Within HSE06 on r²SCAN geometries, an O atom (bonded to 1 In, 2 Ga and 1 Zn; 2.98 Å from the defect) at an O vacancy (charge +2; the missing O was bonded to 1 In and 2 Zn; nearest metals Zn at 2.2 Å, In at 2.4 Å, Zn at 3.0 Å, Ga at 3.1 Å and Ga at 3.2 Å) in InGaZnO₄ in a low-density amorphous state at 5.24 g/cm³ (remark: such values missed their lab check; a learned potential made the glass) is found to have a quadrupole coupling C_Q of ¹⁷O of -2.52 MHz. Within HSE06 on r²SCAN geometries, an O atom (bonded to 1 In, 1 Ga and 1 Zn; 3.07 Å from the defect) at an O vacancy holding one H (charge +1; as H on metal; the missing O was bonded to 1 In, 1 Ga and 1 Zn; nearest metals Zn at 1.7 Å, Ga at 2.0 Å, In at 2.6 Å, Ga at 3.1 Å and Ga at 3.2 Å) in amorphous In-Ga-Zn-O (In:Ga:Zn = 1:3:2) (remark: such values missed their lab check; a learned potential made the glass) is found to have a quadrupole coupling C_Q of ¹⁷O of 5.31 MHz.